Computed values

## AuSb2F12 (P-1)
r²SCAN+rVV10 results
electron density of states mass: 26 m_e
effective density of conduction states at 300 K: 3.4e+21 per cm³
distance to the next conduction band of its spin: 1.63 eV
hole density of states mass: 22 m_e
effective density of valence states at 300 K: 2.6e+21 per cm³
distance to the next valence band of its spin: 0.20 eV